DFT results

formula	space group	system	method	calculated largest energy gap near the Fermi level [eV]	calculated HOMO-LUMO energy gap ΔE_HL [eV]
Ag2GeSTe2	Cm	Zn substituting for Ag, 1 in 12	HSE06	0.302	0.000